Na3Li(C2O4)2 [P1] by r2SCAN → V/N 11.2 Å³/atom
CeThO4 [No. 141], (112)-oriented surface by r2SCAN+rVV10 → γ_surf 1.11 J/m^2
Th4MnFe3Si4 [P-42m] by r2SCAN → V/N 19.5 Å³/atom
AuNb2S4 [R-3m], (0001) surface by r2SCAN+rVV10 → work function Φ 5.94 eV
Ru4GeSi5 [No. 29], phosphorus-on-silicon substitution (P_Si) by the study of a defect (r2SCAN, against HSE06's band edges) → defect formation energy for a midgap Fermi level, minimized over the allowed atomic chemical potentials 0.36 eV
NiGa3V4O16 [No. 2] by r2SCAN+U (remark: the magnetic order is undecided) → maximum atomic magnetic moment μ_max 1.02 μ_B, J_s 0.04 T, magnetic energy difference ΔE = E_other − E_FM (lowest-energy other order) 0.0 meV per magnetic atom
GaIrV2O8 [Cm] by r2SCAN+U → formation energy per atom -1.94 eV/atom
Cu3Se8 [R-3] by r2SCAN → magnetic moment per atom 0.00 μB/atom